Ag_Sn× (site 1 of 3) in Sr2Ir3AgSn4 (P-4m2, No. 115) (30 atoms/cell) was studied in r2SCAN meta-GGA, where its density of states within about 0.4 eV of the Fermi level equals 0.569 states/eV per atom.
Within r2SCAN+SOC, Si_Al (site 4 of 6) in Ru2NiAgAl6 (C2, No. 5) (on 1 of 18 sublattice sites) is found to have a density of states within about 0.4 eV of the Fermi level of 0.262 states/eV per atom.